| crystal | symmetry | theory | absorption of a small sphere in water (400 to 700 nm) [μm²/μm³] | absorption of a small sphere in water (700 to 1350 nm) [μm²/μm³] |
|---|---|---|---|---|
| Cu4LaSi2 | Cmmm | r2SCAN meta-GGA | 19 | 6.9 |